[DD-PBE0 on HSE06 geometries] 4H-SiC, defect pair of S on the C site and antisite C on the Si sublattice (S_C–C_Si), 4H polytype, charge +1, spin 1/2, on the hexagonal site of C and the quasi-cubic site of Si, about Cs symmetry, nucleus: C with 1 C at 1.56 Å and 3 Si at 1.89 to 1.96 Å, 1.56 Å from the atom with the most spin, mean of 2 alike: isotropic ¹³C hyperfine coupling constant = -14.0 MHz, dipolar ¹³C hyperfine coupling constant T (A∥ = a_iso + 2T) = 1.63 MHz, N↑ − N↓ in the atom's Voronoi cell = 0.016 electrons
[HSE06] diamond (C), defect pair of a substitutional Be dopant and a substitutional Be dopant (Be_C–Be_C), charge 0, spin 1, about C3v symmetry, nucleus: C with 4 C at 1.54 to 1.55 Å, 2.46 Å from the atom with the most spin, mean of 3 alike: isotropic ¹³C hyperfine coupling constant = 5.81 MHz, dipolar ¹³C hyperfine coupling constant T (A∥ = a_iso + 2T) = 1.74 MHz, N↑ − N↓ in the atom's Voronoi cell = 0.023 electrons, l = 0 projected spin population in the atom's PAW sphere = 0.002 electrons, Np↑ − Np↓ in the atom's PAW sphere = 0.017 electrons